Q: What does DFT (PBEsol) give for the band of the C-H stretch of CH3 bonded to three Mo (the lower in wavenumber of 2 such; one mode per cell) at the reacting site after the step Pt(MeCp)Me3 → Pt(MeCp)Me2* + Me* on bare Mo(110) surface (cell covering 1.1 square nanometres) (remark: such values missed their lab check in r2SCAN+rVV10; other bonds also changed, which the equation doesn't show; the product may have lower forms)?
A: The harmonic frequency ω is 2551 cm⁻¹.

Task: estimate the DFT-LDA result for rock-salt Zn0.67Mg0.33O with 8.33% Sc substitution and 4.17% compensating cation vacancies (both per cation site) (stress-free, Zn26Mg16Sc4O48 SQS supercell, one configuration) (remark: not checked against measurements).
Answer: lattice constant a 4.209 angstrom

Q: What does r2SCAN meta-GGA give for an In atom (bonded to 5 O; 3.17 Å from the defect) at an O vacancy holding one H (charge -1; as H on metal; the missing O was bonded to 2 In, 1 Ga and 1 Zn; nearest metals Zn at 2.0 Å, Ga at 2.1 Å, In at 2.3 Å, In at 2.5 Å and In at 3.2 Å) in amorphous In-Ga-Zn-O (In:Ga:Zn = 3:1:1) (remark: not checked against measurements; a learned potential made the glass; it may ionize in a larger cell; metals trap two of the electrons, and in HSE06 such forms are almost never as stable as charge +1; without the cell's charged background, about 0.2 eV higher per unit of positive charge; with the core hole its sign may differ)?
A: The initial-state ΔBE(In 1s) vs. the In mean in the defect-free film is 0.21 eV and the initial-state ΔBE(In 1s) vs. the same atom without the defect is -0.25 eV.

Q: What does r2SCAN+rVV10 give for the hydroxylated, reconstructed SrO-terminated (001) surface of tetragonal SrTiO3, with OH bridging two Sr and lattice OH, after replacing 6.6 OH per nm² by F (simulation cell with a 1.21 nm² cross-section parallel to the surface)?
A: The highest occupied state of the slab's upper half relative to the vacuum level is -6.39 eV and the E_LUMO − E_vac for the upper half of the slab is -3.77 eV.

Task: estimate the optB88-vdW//rev-vdW-DF2 result for the reaction Cu(Me-amd)* → Cu* + Me-amd* on Al-terminated θ-CuAl2(001) precovered with 2.7 CH3CH(CH2)CH3 per nm² (1.46 nm² cell, Me-amd: N,N'-dimethylacetamidinate) (remark: the same calculation in rev-vdW-DF2 missed its lab check on clean surfaces' barriers; the surface itself rearranges; the saddle has no imaginary mode on a rigid slab; the search may have missed a lower arrangement of the layer).
Answer: barrier height from the adsorbed reactant to the transition state 0.08 eV

Task: estimate the harmonic transition-state theory on optB88-vdW//rev-vdW-DF2 result for the reaction Ru(dmbd)(CO)3* + O* → Ru(dmbd)(CO)2* + CO2* on Ru(10-15) precovered with 5.9 O per nm² (1.69 nm² cell, dmbd: 2,3-dimethylbutadiene) (remark: the same calculation in rev-vdW-DF2 missed its lab check on clean surfaces' barriers; the layer rearranges into a higher form than its reference, and a lower one may exist; the search may have missed a lower arrangement of the layer; may be too fast, as any rise to the separated fragments isn't counted).
Answer: log10 of the site-normalized forward rate constant in s⁻¹ at unit coverages, 200 °C 0.8, log10 of the site-normalized forward rate constant in s⁻¹ at unit coverages, 300 °C 2.9 and log10 of the site-normalized forward rate constant in s⁻¹ at unit coverages, 400 °C 4.4

Q: What does HSEsol give for Sn on Hf's site next to Y on Hf's site in monoclinic HfO2 (P21/c) (in its lowest form at each charge) (remark: the supercell may bias an open shell's anisotropy; not checked against measurements)?
A: The biaxial strain coefficient of the formation energy, (001) plane, tensile strain positive, charge state q = 0 is -91 meV/% and the slope of defect formation energy vs. axial tensile strain, uniaxial stress in the [100] direction, q = 0 is -22 meV/%.

Task: estimate the r2SCAN+rVV10 result for the reaction AsH3(g) → AsH2* + H* (dissociative adsorption; AsH2 goes to the Al atom and H to the N atom) at two top atoms that face each other across a trough (bare Al and bare N) on clean AlN(10-10) slab (calculated in a cell of 1.23 square nanometers) (remark: its k-points omit Γ, so the gap may be too wide).
Answer: calculated pre-reaction bandgap of the thin slab with surface states included 3.42 eV, calculated band gap of the thin slab at the transition state (surface states included) 3.11 eV and calculated thin-slab band gap including surface states with the products adsorbed 2.52 eV

Q: What does optB86b-vdW on r2SCAN geometries give for Cd diffusion via vacancies in hexagonal NTa (No. 187) (replacing nitrogen, with a nitrogen-site vacancy as its partner) (remark: the same calculation in r2SCAN missed its lab check; may not be converged with the cell's size; a structure wasn't relaxed in its final electronic state)?
A: The extrinsic diffusion activation energy (fixed vacancy concentration) is 2.63 eV.

Q: What does r2SCAN+rVV10 give for the reaction Si-O + NH3 → Si-NH2 + H-O of one molecule with one Si-O bond in Y2Si2O7 glass (at a representative 1.67 Å Si–O bond, attacked Si coordinated by 4 O, leaving O by 2 Si, Si–O–Si angle 123°, before adsorption of the molecule) (remark: a learned potential made the glass)?
A: The Bader effective charge of the Si being attacked is 3.22 e and the net atomic charge of the leaving O from Bader analysis is -1.66 e.

Task: estimate the ωB97M-V/SMD//B3LYP-D4 result for the second transition state in the aqueous cleavage of the Si-O bond of Si(OH)2F-OSi(OH)3 (a cluster model of SiO2) by HF2⁻ (6 further explicit waters, etchant at 1 mol/L, associative path; at this point: Si-O breaks and H transfer).
Answer: Wiberg bond index (WBI) for the Si-O bond to the departing group 0.38, intrinsic atomic orbital (IAO) charge on the Si center 1.96 e and partial charge on the leaving oxygen from intrinsic atomic orbital analysis -0.92 e

Q: What does dielectric-dependent range-separated hybrid r2SCAN give for free-standing single layer of 1T-ZrSe2 with one adsorbed platinum atom (remark: such values missed their lab check)?
A: The charge-state transition level (−1/0) referenced to the VBM is 1.49 eV, the charge-state transition level (−1/0) under the CBM is 0.34 eV and the (0/-1) charge transition level relative to the vacuum level is -5.01 eV.